First-principles data

| Compound | Space group | Theory | Result |
|---|---|---|---|
| monoclinic Ga₂BaGeSe₆ | C2/c, #15 | r2SCAN with spin–orbit coupling | valence spin splitting 0.00 meV; valence spin splitting coefficient α 0.00 eV Å; conduction spin splitting 0.00 meV; conduction spin splitting coefficient α 0.00 eV Å |
| orthorhombic Ni₃Rb₂S₄ | Fmmm, #69 | r2SCAN with spin–orbit coupling | valence spin splitting 0.00 meV; valence spin splitting coefficient α 0.00 eV Å; conduction spin splitting 0.00 meV; conduction spin splitting coefficient α 0.00 eV Å |
| triclinic C₁₂H₁₂ClNO₃ | P-1, #2 | r2SCAN with spin–orbit coupling | valence spin splitting 0.00 meV; valence spin splitting coefficient α 0.00 eV Å; conduction spin splitting 0.00 meV; conduction spin splitting coefficient α 0.00 eV Å |
| monoclinic TlGeCl₂F | P2₁/m, #11 | r2SCAN with spin–orbit coupling | valence spin splitting 0.00 meV; valence spin splitting coefficient α 0.00 eV Å; conduction spin splitting 0.00 meV; conduction spin splitting coefficient α 0.00 eV Å |
| monoclinic AgPSe₃ | C2/m, #12 | r2SCAN with spin–orbit coupling | valence spin splitting 0.00 meV; valence spin splitting coefficient α 0.00 eV Å; conduction spin splitting 0.00 meV; conduction spin splitting coefficient α 0.00 eV Å |
| triclinic C₂₀H₁₀F₈O₄ | P-1, #2 | r2SCAN with spin–orbit coupling | valence spin splitting 0.00 meV; valence spin splitting coefficient α 0.00 eV Å; conduction spin splitting 0.00 meV; conduction spin splitting coefficient α 0.00 eV Å |
| rhombohedral Na₃AsO₃S | R3c, #161 | r2SCAN with spin–orbit coupling | valence spin splitting 0.00 meV; conduction spin splitting 0.00 meV |
| HPO3 | P21/c | r2SCAN with spin–orbit coupling | valence spin splitting 0.00 meV; valence spin splitting coefficient α 0.00 eV Å; conduction spin splitting 0.00 meV; conduction spin splitting coefficient α 0.00 eV Å |
| orthorhombic CuTl₂LiTe₂ | Ibam, #72 | r2SCAN with spin–orbit coupling | valence spin splitting 0.00 meV; valence spin splitting coefficient α 0.00 eV Å; conduction spin splitting 0.00 meV; conduction spin splitting coefficient α 0.00 eV Å |
| triclinic C₆H₁₆N₆NiS₂ | P-1, #2 | r2SCAN with spin–orbit coupling | valence spin splitting 0.00 meV; valence spin splitting coefficient α 0.00 eV Å; conduction spin splitting 0.00 meV; conduction spin splitting coefficient α 0.00 eV Å |
| monoclinic PbSiSe₃ | C2/m, #12 | r2SCAN with spin–orbit coupling | valence spin splitting 0.00 meV; valence spin splitting coefficient α 0.00 eV Å; conduction spin splitting 0.00 meV; conduction spin splitting coefficient α 0.00 eV Å |
| triclinic C₁₂H₁₂N₂O₂S₂ | P-1, #2 | r2SCAN with spin–orbit coupling | valence spin splitting 0.00 meV; valence spin splitting coefficient α 0.00 eV Å; conduction spin splitting 0.00 meV; conduction spin splitting coefficient α 0.00 eV Å |